DFT results

1. tungsten molybdenum oxide WMo3O12 (Pm, no. 6): r2SCAN meta-GGA formation energy -2.09 eV/atom
2. SrIn4 (R-3m): r2SCAN meta-GGA formation energy -0.27 eV/atom
3. VO(PO4) (oxovanadium(V) phosphate) (C2, no. 5): r2SCAN+rVV10 formation energy -2.45 eV/atom [measured: VO(PO4) (phase not stated): formation enthalpy = -1658.5 kJ/mol (298 K)]
4. gadolinium beryllium silicide GdBeSi (P-6m2, no. 187): r2SCAN meta-GGA formation energy -0.66 eV/atom
5. BiFeSiO5 (C2/c, no. 15): r2SCAN meta-GGA formation energy -2.05 eV/atom
6. RbNbO3 (P4mm): r2SCAN meta-GGA formation energy -2.71 eV/atom
7. BeWO4 (beryllium tungstate) (P2_1/c, no. 14): r2SCAN meta-GGA formation energy -2.49 eV/atom
8. potassium manganese fluoride KMn2F6 (C2, no. 5): r2SCAN meta-GGA formation energy -2.94 eV/atom
9. Rb2TaAgPo4 (C2): r2SCAN+rVV10 formation energy -0.50 eV/atom
10. iron molybdenum fluoride FeMoF6 (Imma, no. 74): r2SCAN+U formation energy -2.69 eV/atom
11. Li2Ni3Cu3 intermetallic (R32, no. 155): r2SCAN meta-GGA formation energy 0.06 eV/atom
12. CaSi2B2O8 (P21/c): r2SCAN meta-GGA formation energy -2.98 eV/atom
13. Cs2PdSe4 (I-42d): r2SCAN+rVV10 formation energy -0.69 eV/atom
14. cesium sodium platinum phosphide CsNaPtP2 (Cmcm, no. 63): r2SCAN+rVV10 formation energy -0.64 eV/atom
15. gallium aluminum phosphide GaAlP2 (P6_3mc, no. 186): r2SCANh formation energy -0.65 eV/atom
16. MgZnSi2P4 (P222_1, no. 17): r2SCAN meta-GGA formation energy -0.45 eV/atom